| formula | symmetry | case | theory | remark | surface energy [J/m²] |
|---|---|---|---|---|---|
| NbAu$_{2}$Ag | P4/mmm, tetragonal | (110) face, 4.1 Å film | PET-OMat-S (machine-learned potential) | - | 1.3 |
| Au8Ge | I4/mmm | (110) surface, 6.2 Å film | HSE03 | doubtful: it includes the strain energy of another functional's geometry | 0.9 |
| HfCu$_{2}$ | I4/mmm, tetragonal | (110) face, 6.9 Å film | r2SCAN | - | 1.6 |
| YPtAg | Cmcm | (010) surface, 4.8 Å film | PBEsol | - | 1.6 |
| LaTa$_{2}$Fe$_{3}$ | P4/mmm, tetragonal | (110) face, 4.3 Å film | PET-OMat-S (machine-learned potential) | - | 1.4 |
| Mg$_{3}$Ru | I4/mmm, tetragonal | (100) face, 4.1 Å film | PET-OMat-S (machine-learned potential) | - | 0.8 |
| TiNb$_{2}$Si$_{6}$ | C222, orthorhombic | (001) face, 6.6 Å film | PBEsol | - | 2.5 |
| Hf$_{2}$Ni$_{4}$ZnAl | P-3m1, trigonal | (10-10) face, 3.5 Å film | PBEsol | - | 2.7 |
| Ag2HgGeS2Se2 | Fmm2 | (110) surface, 5.8 Å film | PBEsol | - | 0.4 |
| SrZnO2 | Pnma | (010) surface, 5.0 Å film | SevenNet-0 (machine-learned potential) | - | 1.2 |
| FeIn$_{2}$Se$_{4}$ | I-42m, tetragonal | (101) face, 5.1 Å film | PET-OMat-S (machine-learned potential) | - | 0.2 |
| Mn3IrSi | P213 | (110) surface, 8.8 Å film | r2SCAN | doubtful | 2.0 |
| BaVSn$_{2}$F$_{8}$ | P-1, triclinic | (010) face, 16.5 Å film | r2SCAN+D3(BJ)-ATM | - | 0.2 |
| SrNiSi$_{2}$ | R3m, rhombohedral | (11-20) face, 9.7 Å film | r2SCAN | - | 0.9 |
| Ba3Cu2Si4 | C2/m | (110) surface, 7.7 Å film | r2SCAN | - | 0.7 |
| Ti$_{3}$Ga | Pmmn, orthorhombic | (100) face, 9.2 Å film | PET-OMat-S (machine-learned potential) | - | 1.7 |
| Pb3SnS3Se | R3m | (11-20) surface, 8.4 Å film | LDA | doubtful: it includes the strain energy of another functional's geometry | 0.4 |
| K$_{2}$Cd$_{3}$SnP$_{4}$ | Cm, monoclinic | (010) face, 4.3 Å film | PBEsol | - | 0.5 |
| MgIn$_{4}$Ga$_{4}$ | I4/mmm, tetragonal | (001) face, 7.1 Å film | HSE06 | doubtful: it includes the strain energy of another functional's geometry | 0.3 |
| RuIr$_{5}$ | Cmmm, orthorhombic | (100) face, 5.7 Å film | LDA | doubtful: it includes the strain energy of another functional's geometry | 4.0 |
| alpha-Nb$_{2}$C | Pnma, orthorhombic | (010) face, 9.2 Å film | PET-OMAD-S (machine-learned potential) | - | 3.1 |
| Pt$_{3}$Ni | Pmmm, orthorhombic | (110) face, 4.4 Å film | LDA | doubtful: it includes the strain energy of another functional's geometry | 2.4 |
| La$_{2}$AsSe | P4/mmm, tetragonal | (110) face, 9.1 Å film | r2SCAN+SOC | doubtful: it includes the strain energy of another functional's geometry | 0.6 |
| Y2HfP3 | I4/mmm | (110) surface, 13.6 Å film | SevenNet-l3i5 (machine-learned potential) | - | 0.6 |
| SrPdCuAsSb | P4/nmm | (100) surface, 9.0 Å film | PET-OMat-S (machine-learned potential) | - | 0.5 |
| CaH$_{2}$PbO$_{2}$Br$_{2}$ | Cm, monoclinic | (010) face, 7.8 Å film | r2SCAN | - | 0.4 |
| Mg$_{2}$Zr$_{2}$Zn | I4/mmm, tetragonal | (101) face, 9.3 Å film | HSE06 | doubtful: it includes the strain energy of another functional's geometry | 1.6 |
| BaVS3 | Cmc21 | (110) surface, 17.2 Å film | HSE06 | doubtful: it includes the strain energy of another functional's geometry | 0.3 |
| Au2GaSn2 | Cmc21 | (010) surface, 6.5 Å film | r2SCAN | - | 0.6 |
| Na3BrI2 | I4/mmm | (110) surface, 9.4 Å film | r2SCAN | - | 0.1 |
| V$_{2}$MoCr | Fm-3m, cubic | (110) face, 6.3 Å film | r2SCAN | - | 3.1 |
| CaCo$_{2}$Si$_{2}$ | I4/mmm, tetragonal | (100) face, 11.5 Å film | PET-OMat-S (machine-learned potential) | - | 1.7 |